Calculated properties

We ran r2SCAN on orthorhombic PtGeS [#29] and found that its calculated energy gap is 1.03 eV.

Experimentally, unstrained NbCr2 (Fd-3m) has a density of 7.7 g/cm³. We ran r2SCAN on C15 NbCr2 [Fd-3m] (-2.4% uniaxial strain along [110]) and found that its calculated density is 7.963 g/cm3, its mean nearest-neighbour distance is 2.552 Å, its smallest first-neighbour distance of chromium is 2.386 Å, its d_max from Cr to its first coordination shell is 2.460 Å and its mean lateral strain ε_lat is 0.909 %.

We ran SCAN+rVV10 on orthorhombic AlZnLa [#74] and found that its V/N is 21.2 A^3/atom.

We ran LDA on trigonal WTa4C2N3 [#156] and found that its heat of formation is -1.01 eV/atom.

We ran PET-MAD-S 1.6+D3(BJ) (machine-learned potential) on trigonal Ga8P4As3Sb [#156] and found that its bulk modulus is 71 GPa.

We ran r2SCAN on eta-Sn4Au [#68] (-1.6% [001] uniaxial strain) and found that its lowest zone-centre optic mode frequency (negative when imaginary) is 33.00 1/cm.

When cubic ZnMg7Ge4 [#215] is calculated with WC, the heat of formation is -0.24 eV/atom.

When CsMg4P3 [P4/mmm] is calculated with HSE06, the calculated minimum vertical band gap is 2.088 eV.

We ran r2SCAN on hexagonal NbTaC2 [#187] and found that its resistivity–mean free path product in the basal plane is 11.24 10⁻¹⁶ Ω m² and its c-axis resistivity–mean free path product is 6.442 10⁻¹⁶ Ω m².

We ran PBEsol on Hf2Ti2O [P4/mmm] and found that its V/N is 15.6 A^3/atom.

We ran OFR2 on cubic RuTa3 [#223] (remark: doubtful: it includes the strain energy of another functional's geometry) and found that its heat of formation is -0.26 eV/atom.

When trigonal ZrHf2S3Se3 [#156] (at a pressure of 2 GPa) is calculated with LDA, the V/N is 21.0 A^3/atom.